Computed values

Task: estimate the r2SCAN meta-GGA result for Hf1 Sb1 V1 (I4/mmm).
Answer: volume 19.2 Å³ per atom

Task: estimate the r2SCAN+rVV10 result for Cl1 H1 Sc1 (R-3m).
Answer: volume 15.3 Å³ per atom